tetragonal Fe3Pt2 (I4/mmm); r²SCAN; interband ε2 (0.5 eV): 30; interband ε2 (0.75 eV): 19; interband ε2 (1 eV): 21; interband ε2 (1.25 eV): 30; interband ε2 (1.5 eV): 34; interband ε2 (2 eV): 28
orthorhombic Au5Mg2Pd (Pbam); r²SCAN; electrons per atom (filled shells, Pd 4d): 9.5; band centre from the Fermi level (filled shells, Pd 4d): -2.84 eV; electrons per atom (filled shells, Au 5d): 9.8; band centre from the Fermi level (filled shells, Au 5d): -4.92 eV
pilsenite (Bi4Te3); r2SCAN+rVV10; states at the Fermi level per eV per atom of its element (Bi 6s): 0.001; states at the Fermi level per eV per atom of its element (Bi 6p): 0.024; states at the Fermi level per eV per atom of its element (Te 5s): 0.004; states at the Fermi level per eV per atom of its element (Te 5p): 0.007
orthorhombic AuBiK2 (Cmcm); r2SCAN+rVV10; electrons per atom (filled shells, Bi 6p): 4.3; band centre from the valence band top (filled shells, Bi 6p): -1.33 eV
monoclinic BiSb2Ti8 (C2/m); r²SCAN; elastic constant (C44): 83.4 GPa; elastic constant (C55): 37.5 GPa; elastic constant (C66): 75.7 GPa; elastic constant (C15): 0.2 GPa; elastic constant (C25): 15.2 GPa; elastic constant (C35): 4.6 GPa
tetragonal RhRu2V5 (I4/mmm); r²SCAN; plasma frequency: 4.16 eV; rms Fermi velocity: 2.94 ×10⁵ m/s; resistivity times mean free path: 10.3 ×10⁻¹⁶ Ω m²; lowest plasma frequency: 4.11 eV; highest plasma frequency: 4.25 eV; resistivity times mean free path along best axis: 10.1 ×10⁻¹⁶ Ω m²
monoclinic Al2Ca3Pd4 (C2/m); r²SCAN; reflectance (450 nm): 46 %; reflectance (550 nm): 58 %; reflectance (633 nm): 66 %; reflectance (650 nm): 68 %
Rb3I2Br (Immm); r2SCAN+rVV10; nearest neighbours (Rb–Br): 3.45 Å; nearest neighbours (Rb–I): 3.59 Å